| Compound | Symmetry | System | Theory | Remark | Result |
|---|---|---|---|---|---|
| pseudomorphic Ti on monolayer MoS2 | - | - | PBEsol | the same calculation in r2SCAN+rVV10 missed its lab check on wetting | energy per atom to add ML 1, referenced to strain-free bulk metal (negative if wetting) 0.64 eV; energy per atom to add ML 2, referenced to strain-free bulk metal 0.00 eV; energy per atom to add ML 3, referenced to strain-free bulk metal 0.11 eV; surface energy change Δγ at 1 ML, with the film metal referenced to its bulk 1.21 J m⁻²; E_b per atom at 1 ML vs. free atoms (positive = bound) 5.18 eV |
| a-InGaZnO (In:Ga:Zn = 10:1:1) | - | O atom (bonded to 3 In; 2.55 Å from the defect) at an O vacancy (charge +2; the missing O was bonded to 3 In; nearest metals In at 2.3 Å, In at 2.3 Å, In at 2.5 Å, In at 3.1 Å and In at 3.2 Å) | HSE06 on r²SCAN geometries | such values missed their lab check; a learned potential made the glass | nuclear quadrupole coupling constant C_Q of ¹⁷O 5.14 MHz |
| the gas-phase reaction SiBr2(CH3)2 → SiBr2CH3 + CH3 | - | - | a collision-limit estimate on r²SCAN-D4//PBE0-D3(BJ) with Lindemann falloff | not checked against measurements | log₁₀ k_ub (s⁻¹), upper bound at T = 300 °C and p(N₂) = 100 Pa -13.0 |
| an N vacancy near the interface of Si2N2O on Si(001) | - | 3.2 Å into the amorphous Si2N2O from interface 2, at a site bonded to 3 Si | HISS | one site in one model; a metastable level in HSE06; the same calculation in HSE06 missed its lab check | (0/-1) charge transition level above the Si VBM 1.11 eV |
| SiF* → F* + Si* on the Si-terminated (111) surface of NiSi₂ | - | - | optB88-vdW//rev-vdW-DF2 | not checked against measurements | reaction energy at infinite separation of the adsorbed species -0.65 eV |
| the reaction CH3CHCHC* → CH2CHCHC* + H* on Si-terminated tetragonal WSi2(112) | - | - | harmonic transition-state theory on RPBE//rev-vdW-DF2 | - | base-10 logarithm of the forward reaction rate constant in s⁻¹ at 200 °C 0.9; base-10 logarithm of the forward reaction rate constant in s⁻¹ at 300 °C 3.0; base-10 logarithm of the forward reaction rate constant in s⁻¹ at 400 °C 4.5 |
| gas-phase reaction Ga(NiPr2)3 → GaH(NiPr2)2 + iPrN=CMe2 | - | - | ωB97M-V//PBE0-D3(BJ) | not checked against measurements | one-step enthalpy of the transition state relative to the reactants at 298 K 150.6 kJ/mol; Gibbs free energy of activation at 298 K and 1 bar (one step) 156 kJ/mol; Gibbs free energy of activation at 500 K and 1 bar (one step) 158 kJ/mol; Gibbs free energy of activation at 700 K and 1 bar (one step) 160 kJ/mol |
| a-InGaZnO (In:Ga:Zn = 2:1:1) | - | O atom (bonded to 3 In at 2.02 to 2.12 Å), defect-free quenched configuration #6 | r²SCAN with semicore states | such values missed their lab check; a learned potential made the glass | nuclear quadrupole coupling constant C_Q of ¹⁷O 3.05 MHz |
| BaSnO₃ perovskite | - | (111)-oriented film under +2% biaxial strain, space group R-3c, pseudocubic setting with a ≤ b ≤ c | PBEsol | the same calculation in r2SCAN+rVV10 missed its lab check; functionals give different space groups; the gap is narrow, which makes responses unsure; r2SCAN+rVV10 missed a lab check of how strain shifts anatase's soft mode | relative weight of the soft mode in the phonon part of the permittivity (E ∥ a) 0.19; Δε_soft/ε_ion along b 0.19; soft-mode dielectric strength normalised to the sum over all polar phonons (E ∥ c) 0.26 |
| 4H-SiC | P6₃mc | Sn substitutional on C (SnC), 4H, hexagonal carbon site, +2 charge state, defect density 1e20 cm⁻³, electron-phonon scattering neglected, isotropic average | PBEsol (partly with r²SCAN force constants) + T-matrix and Boltzmann transport | the same calculation in r2SCAN missed its lab check on dopants that give free carriers; the defect's scattering is probably a little low; rough, as its electronic state depends on the k-points; the force constants are rough; sensitive to a small gap between the defect's levels | lattice thermal conductivity κ_L at 200 K 133 W/m·K; lattice thermal conductivity κ_L at 400 K 79.3 W/m·K; lattice thermal conductivity κ_L at 600 K 60.6 W/m·K |
| (2×1)-reconstructed Si(100) surface with one H per dimer atom, of which 0.8 per nm² are then replaced with Cl | - | recoil ejection of SiCl from the surface, surface-normal impulse toward the vacuum on all of SiCl, linked to the slab by 3 Si–Si bonds, its Si located 1.94 Å below the uppermost atom, 1.18 nm² cell at 0 K | r2SCAN | this method missed its lab check on differences between elements' cohesive energies | frozen-fragment dissociation energy for loss of neutral SiCl 6.41 eV |
| bare W(110) vs. a-SiO₂ (4.1 OH/nm²) | - | initial uptake of MoCl5 after the inhibitor pentanenitrile (100 Pa; a full layer wherever it stays), precursor supplied at 10 Pa | transition-state theory on optB88-vdW//r²SCAN+rVV10 (no better than guessing on published processes) | r2SCAN+rVV10 missed its lab check on sticking probabilities; first steps on ideal surfaces, not a film's selectivity; one patch of a glass that a learned potential made; the slab has a lower form; this approach missed its lab check on selectivity; uptake on SiO2 may be too low; uptake on W(110) is rough | log10 of the W(110)/SiO₂ uptake rate ratio at 250 °C -0.6 |
| bare Cu(111) | - | reaction Ru(EtCp)2 → C14H17Ru* + H* (by C-H scission; Ru(EtCp)2 = bis(ethylcyclopentadienyl)ruthenium) at a full inhibitor layer of butylamine (bound by BuNH2 → C4H10N* + ½ H2; 6.1 per nm²), less one molecule per cell,, 1.48 nm² cell | optB88-vdW//r²SCAN+rVV10 | not checked against measurements | energy change of reaction from isolated reactants to adsorbed products 1.13 eV |
| (Ga, Sc)-codoped Hf₀.₅Zr₀.₅O₂ in the antipolar Pbca structure (3.12% and 3.12% cation substitution, respectively, with compensating vacancies at 1.56% of O sites) | - | zero external stress, random alloy modelled by one Hf₁₅Zr₁₅GaScO₆₃ SQS | r²SCAN+rVV10 | - | average Bader charge of Ga 2.00 e; average Bader charge of Hf 2.73 e; average Bader charge of Zr 2.68 e; average Bader charge of Sc 2.14 e; average Bader charge of O -1.35 e |
| an isolated pair of neutral P and Ru atoms | - | lowest electronic state found, head-on collision, by centre-of-mass energy | scalar-relativistic LDA | not checked against measurements | distance of closest approach at 1 eV 1.536 Å; distance of closest approach at 3 eV 1.491 Å; distance of closest approach at 10 eV 1.381 Å; distance of closest approach at 30 eV 1.216 Å; distance of closest approach at 100 eV 0.992 Å; distance of closest approach at 300 eV 0.771 Å |
| Mo(N(CH3)2)3(NH3) adsorbed on Mo/N-terminated β-Mo2N(001) | - | - | rev-vdW-DF2 | this method missed its lab check | E_f (vs. Mo(s), CH₄(g), NH₃(g), H₂(g)) 2.68 eV |
| A15 Nb₃Al | Pm-3n | - | rev-vdW-DF2 | - | enthalpy of formation at 298 K (harmonic approximation) -0.173 eV/atom |
| GaAs | F-43m | Si_As at the As core of the vacancy-type Frank partial dislocation, 1/3⟨111⟩ partial dislocation, line along ⟨110⟩, fault in the (111) plane, core configuration of lowest energy found, periodic images of the defect 16.0 Å apart along the line | r2SCAN | not checked against measurements; includes the potential of a charged line, which depends on the cell | charge transition level ε(+1/0) at the dislocation core, relative to the bulk VBM 0.22 eV; charge transition level ε(0/-1) at the dislocation core, relative to the bulk VBM 0.28 eV |
| boron-doped wurtzite AlN (16.7% of cation sites) | - | zero pressure, one Al₄₀B₈N₄₈ SQS, single-domain state | HSE06 | not checked against measurements | elastic stiffness C11 440 GPa; elastic stiffness C12 149 GPa; elastic stiffness C13 122 GPa; elastic stiffness C33 407 GPa; elastic stiffness C44 134 GPa |
| the gas-phase dissociative electron attachment e⁻ + MgClI → MgCl + I⁻ | - | - | B2GP-PLYP-D3(BJ)//ωB97X-D3(BJ) | not checked against measurements | reaction threshold energy from thermochemistry at 0 K 0.44 eV |
| (101)-oriented α-cristobalite SiO₂ with a single-silanol surface concentration of 4.9 × 10¹⁴ cm⁻² | - | Ga atom (bonded to 3 Cl, and to O of the surface) of intact adsorbed GaCl3, adsorbate coverage of 0.61 per nm² | HSE06 ΔSCF on r²SCAN+rVV10 geometries | its lab check passed, but had no case like this; its calibration, in a metal, may not carry over | Ga 2p3/2 binding energy (referenced to the vacuum level of the adsorbate-free surface, calibrated to one measured line) 1124.68 eV |
| low-density amorphous InGaZnO₄ (5.24 g/cm³) | - | In atom (neighbours O at 2.10, 2.12, 2.15, 2.23, 2.29 and 2.38 Å; nearest metal Zn at 3.14 Å), defect-free quenched configuration #5 | HSE06 ΔSCF on r²SCAN geometries | not checked against measurements; a learned potential made the glass | In 3d binding energy relative to the average for indium in the defect-free film -0.09 eV |
| the reaction IrO3* → IrO2* + O* on Ir(211) | - | - | harmonic transition-state theory on RPBE//rev-vdW-DF2 | - | base-10 logarithm of the forward reaction rate constant in s⁻¹ at 200 °C 9.8; base-10 logarithm of the forward reaction rate constant in s⁻¹ at 300 °C 10.3; base-10 logarithm of the forward reaction rate constant in s⁻¹ at 400 °C 10.7; log10 of the reverse rate constant in s⁻¹ at 300 °C, per site at unit coverages -0.9 |
| bare (0001) facet of β-phase Si₃N₄ | - | band of the rock of CH2 bonded to C and N (mixed with the rock of CH3 bonded to C; 3 modes per cell) at the reacting site after the step Hf(NEtMe)4 → Hf(NEtMe)3* + NEtMe*, slab model with a cell area of 1.5 nm² | r²SCAN+rVV10 | not checked against measurements; the product may have lower forms | out-of-plane IR intensity per cell 3.2 km/mol |